Calculated properties

LiNi2O2F (P4/nmm) by r2SCAN => total magnetic moment per atom 0.00 μB/atom
MgZnSe2 (P3m1) by PBE => a 4.148 Å, c-axis lattice parameter 6.789 Å, crystallographic density D_x 4.065 g/cm^3, mean nearest-neighbor separation 2.513 Å
BiSb5Se2Te7, sheet by BLYP (remark: doubtful) => electron affinity 4.22 eV
Sb2MnFeO6 (R3) by PBEsol (remark: not the ground state) => a 5.481 Å, c-axis lattice parameter 13.71 Å, crystallographic density D_x 6.287 g/cm^3, mean nearest-neighbor separation 1.970 Å